Computed values

According to a collision-limit estimate on PBE0-D3(BJ), the gas-phase reaction GaH2(OMe) → GaH(OMe) + H (remark: not checked against measurements) has a log10 of the upper-bound first-order rate constant (s⁻¹) in the high-pressure limit at 200 °C of -18.3, a log10 of the upper-bound first-order rate constant (s⁻¹) in the high-pressure limit at 300 °C of -12.2 and a log10 of the upper-bound first-order rate constant (s⁻¹) in the high-pressure limit at 400 °C of -7.9. According to a collision-limit estimate on ωB97M(2)//PBE0-D3(BJ), the gas-phase reaction Ge(OiPr)4 → Ge(OiPr)3 + OiPr (remark: not checked against measurements) has a log10 of the upper-bound first-order rate constant (s⁻¹) in the high-pressure limit at 200 °C of -23.1, a log10 of the upper-bound first-order rate constant (s⁻¹) in the high-pressure limit at 300 °C of -15.4 and a log10 of the upper-bound first-order rate constant (s⁻¹) in the high-pressure limit at 400 °C of -9.9. At the a collision-limit estimate on r2SCAN-D4//PBE0-D3(BJ) level, the gas-phase reaction GeMe2Cl2 → GeMeCl2 + Me (remark: not checked against measurements) shows a log10 of the upper-bound first-order rate constant (s⁻¹) in the high-pressure limit at 200 °C of -14.6, a log10 of the upper-bound first-order rate constant (s⁻¹) in the high-pressure limit at 300 °C of -8.8 and a log10 of the upper-bound first-order rate constant (s⁻¹) in the high-pressure limit at 400 °C of -4.7. According to a collision-limit estimate on ωB97M-V//PBE0-D3(BJ), the gas-phase reaction [InMe2(OMe)]2 → 2 InMe2(OMe) (remark: not checked against measurements) has a log10 of the upper-bound first-order rate constant (s⁻¹) in the high-pressure limit at 200 °C of -3.1, a log10 of the upper-bound first-order rate constant (s⁻¹) in the high-pressure limit at 300 °C of 0.9 and a log10 of the upper-bound first-order rate constant (s⁻¹) in the high-pressure limit at 400 °C of 3.7. According to a collision-limit estimate on CCSD(T)//PBE0-D3(BJ), the gas-phase reaction SnCl3(OEt) → SnCl2(OEt) + Cl (remark: not checked against measurements) has a log10 of the upper-bound first-order rate constant (s⁻¹) in the high-pressure limit at 200 °C of -21.5, a log10 of the upper-bound first-order rate constant (s⁻¹) in the high-pressure limit at 300 °C of -14.8 and a log10 of the upper-bound first-order rate constant (s⁻¹) in the high-pressure limit at 400 °C of -10.0. According to a collision-limit estimate on r2SCAN-D4//PBE0-D3(BJ), the gas-phase reaction BiH2(NiPr2) → BiH2 + NiPr2 (remark: not checked against measurements) has a log10 of the upper-bound first-order rate constant (s⁻¹) in the high-pressure limit at 200 °C of 4.4, a log10 of the upper-bound first-order rate constant (s⁻¹) in the high-pressure limit at 300 °C of 6.8 and a log10 of the upper-bound first-order rate constant (s⁻¹) in the high-pressure limit at 400 °C of 8.6. At the a collision-limit estimate on ωB97M-V//PBE0-D3(BJ) level, the gas-phase reaction YCl2(SMe) → YCl2 + SMe (remark: not checked against measurements) shows a log10 of the upper-bound first-order rate constant (s⁻¹) in the high-pressure limit at 200 °C of -22.2, a log10 of the upper-bound first-order rate constant (s⁻¹) in the high-pressure limit at 300 °C of -15.1 and a log10 of the upper-bound first-order rate constant (s⁻¹) in the high-pressure limit at 400 °C of -10.2. At the a collision-limit estimate on CCSD(T)//PBE0-D3(BJ) level, the gas-phase reaction ZrCl3Br → ZrCl2Br + Cl (remark: not checked against measurements) shows a log10 of the upper-bound first-order rate constant (s⁻¹) in the high-pressure limit at 200 °C of -34.5, a log10 of the upper-bound first-order rate constant (s⁻¹) in the high-pressure limit at 300 °C of -25.5 and a log10 of the upper-bound first-order rate constant (s⁻¹) in the high-pressure limit at 400 °C of -19.2. According to a collision-limit estimate on PBE0-D3(BJ), the gas-phase reaction WCl3(NMe2)3 → WCl3(NMe2)2 + NMe2 (remark: not checked against measurements) has a log10 of the upper-bound first-order rate constant (s⁻¹) in the high-pressure limit at 200 °C of 0.0, a log10 of the upper-bound first-order rate constant (s⁻¹) in the high-pressure limit at 300 °C of 3.6 and a log10 of the upper-bound first-order rate constant (s⁻¹) in the high-pressure limit at 400 °C of 6.0. According to a collision-limit estimate on ωB97M-V//PBE0-D3(BJ), the gas-phase reaction Sb(SiH3)3 → Sb(SiH3)2 + SiH3 (remark: not checked against measurements) has a log10 of the upper-bound first-order rate constant (s⁻¹) in the high-pressure limit at 200 °C of -9.0, a log10 of the upper-bound first-order rate constant (s⁻¹) in the high-pressure limit at 300 °C of -4.2 and a log10 of the upper-bound first-order rate constant (s⁻¹) in the high-pressure limit at 400 °C of -0.8. According to a collision-limit estimate on ωB97M-V//PBE0-D3(BJ), the gas-phase reaction [ZnHF]2 → 2 ZnHF (remark: not checked against measurements) has a log10 of the upper-bound first-order rate constant (s⁻¹) in the high-pressure limit at 200 °C of 2.8, a log10 of the upper-bound first-order rate constant (s⁻¹) in the high-pressure limit at 300 °C of 5.1 and a log10 of the upper-bound first-order rate constant (s⁻¹) in the high-pressure limit at 400 °C of 6.8. At the a collision-limit estimate on r2SCAN-D4//PBE0-D3(BJ) level, the gas-phase reaction WCl4(NH2)2 → WCl4(NH2) + NH2 (remark: not checked against measurements) shows a log10 of the upper-bound first-order rate constant (s⁻¹) in the high-pressure limit at 200 °C of -4.3, a log10 of the upper-bound first-order rate constant (s⁻¹) in the high-pressure limit at 300 °C of -0.2 and a log10 of the upper-bound first-order rate constant (s⁻¹) in the high-pressure limit at 400 °C of 2.7. At the a collision-limit estimate on CCSD(T)//PBE0-D3(BJ) level, the gas-phase reaction InMe3(OMe2) → InMe3 + Me2O (remark: not checked against measurements) shows a log10 of the upper-bound first-order rate constant (s⁻¹) in the high-pressure limit at 200 °C of 11.7 and a log10 of the upper-bound first-order rate constant (s⁻¹) in the high-pressure limit at 300 °C of 12.7. According to a collision-limit estimate on ωB97M-V//PBE0-D3(BJ), the gas-phase reaction Ga(NMe2)2(OiPr) → Ga(NMe2)2 + OiPr (remark: not checked against measurements) has a log10 of the upper-bound first-order rate constant (s⁻¹) in the high-pressure limit at 200 °C of -22.2, a log10 of the upper-bound first-order rate constant (s⁻¹) in the high-pressure limit at 300 °C of -14.8 and a log10 of the upper-bound first-order rate constant (s⁻¹) in the high-pressure limit at 400 °C of -9.6. At the a collision-limit estimate on PBE0-D3(BJ) level, the gas-phase reaction SnF4(OMe2) → SnF4 + Me2O (remark: not checked against measurements) shows a log10 of the upper-bound first-order rate constant (s⁻¹) in the high-pressure limit at 200 °C of 8.9, a log10 of the upper-bound first-order rate constant (s⁻¹) in the high-pressure limit at 300 °C of 10.4 and a log10 of the upper-bound first-order rate constant (s⁻¹) in the high-pressure limit at 400 °C of 11.5. According to a collision-limit estimate on PBE0-D3(BJ), the gas-phase reaction Hf(MeCp)(OEt)3 → Hf(MeCp)(OEt)2 + OEt (remark: not checked against measurements) has a log10 of the upper-bound first-order rate constant (s⁻¹) in the high-pressure limit at 200 °C of -28.7, a log10 of the upper-bound first-order rate constant (s⁻¹) in the high-pressure limit at 300 °C of -20.1 and a log10 of the upper-bound first-order rate constant (s⁻¹) in the high-pressure limit at 400 °C of -14.1. According to a collision-limit estimate on ωB97M(2)//PBE0-D3(BJ), the gas-phase reaction Ti(NEtMe)(OMe)3 → Ti(NEtMe)(OMe)2 + OMe (remark: not checked against measurements) has a log10 of the upper-bound first-order rate constant (s⁻¹) in the high-pressure limit at 200 °C of -25.6, a log10 of the upper-bound first-order rate constant (s⁻¹) in the high-pressure limit at 300 °C of -17.8 and a log10 of the upper-bound first-order rate constant (s⁻¹) in the high-pressure limit at 400 °C of -12.3. At the a collision-limit estimate on ωB97M-V//PBE0-D3(BJ) level, the gas-phase reaction ZnCl(NHEt) → ZnCl + NHEt (remark: not checked against measurements) shows a log10 of the upper-bound first-order rate constant (s⁻¹) in the high-pressure limit at 200 °C of -16.1, a log10 of the upper-bound first-order rate constant (s⁻¹) in the high-pressure limit at 300 °C of -10.1 and a log10 of the upper-bound first-order rate constant (s⁻¹) in the high-pressure limit at 400 °C of -5.9. At the a collision-limit estimate on CCSD(T)//PBE0-D3(BJ) level, the gas-phase reaction BiH2(NMe2) → BiH2 + NMe2 (remark: not checked against measurements) shows a log10 of the upper-bound first-order rate constant (s⁻¹) in the high-pressure limit at 200 °C of -0.3, a log10 of the upper-bound first-order rate constant (s⁻¹) in the high-pressure limit at 300 °C of 2.9 and a log10 of the upper-bound first-order rate constant (s⁻¹) in the high-pressure limit at 400 °C of 5.1. According to a collision-limit estimate on ωB97M-V//PBE0-D3(BJ), the gas-phase reaction AlMe2(CF3) → AlMe2 + CF3 (remark: not checked against measurements) has a log10 of the upper-bound first-order rate constant (s⁻¹) in the high-pressure limit at 200 °C of -21.6, a log10 of the upper-bound first-order rate constant (s⁻¹) in the high-pressure limit at 300 °C of -14.7 and a log10 of the upper-bound first-order rate constant (s⁻¹) in the high-pressure limit at 400 °C of -9.8. According to a collision-limit estimate on ωB97M-V//PBE0-D3(BJ), the gas-phase reaction PtMe2(PMe3)2 → PtMe2(PMe3) + PMe3 (remark: not checked against measurements) has a log10 of the upper-bound first-order rate constant (s⁻¹) in the high-pressure limit at 200 °C of -0.6, a log10 of the upper-bound first-order rate constant (s⁻¹) in the high-pressure limit at 300 °C of 3.0 and a log10 of the upper-bound first-order rate constant (s⁻¹) in the high-pressure limit at 400 °C of 5.5. At the a collision-limit estimate on CCSD(T)//PBE0-D3(BJ) level, the gas-phase reaction W(CO)5(OH2) → W(CO)4(OH2) + CO (remark: not checked against measurements) shows a log10 of the upper-bound first-order rate constant (s⁻¹) in the high-pressure limit at 200 °C of 0.9, a log10 of the upper-bound first-order rate constant (s⁻¹) in the high-pressure limit at 300 °C of 3.9 and a log10 of the upper-bound first-order rate constant (s⁻¹) in the high-pressure limit at 400 °C of 5.9. According to a collision-limit estimate on r2SCAN-D4//PBE0-D3(BJ), the gas-phase reaction Sn(iPr)(NMe2)3 → Sn(iPr)(NMe2)2 + NMe2 (remark: not checked against measurements) has a log10 of the upper-bound first-order rate constant (s⁻¹) in the high-pressure limit at 200 °C of -1.6, a log10 of the upper-bound first-order rate constant (s⁻¹) in the high-pressure limit at 300 °C of 2.2 and a log10 of the upper-bound first-order rate constant (s⁻¹) in the high-pressure limit at 400 °C of 5.0. At the a collision-limit estimate on r2SCAN-D4//PBE0-D3(BJ) level, the gas-phase reaction SnMe3(SMe) → SnMe3 + SMe (remark: not checked against measurements) shows a log10 of the upper-bound first-order rate constant (s⁻¹) in the high-pressure limit at 200 °C of -13.2, a log10 of the upper-bound first-order rate constant (s⁻¹) in the high-pressure limit at 300 °C of -7.7 and a log10 of the upper-bound first-order rate constant (s⁻¹) in the high-pressure limit at 400 °C of -3.8.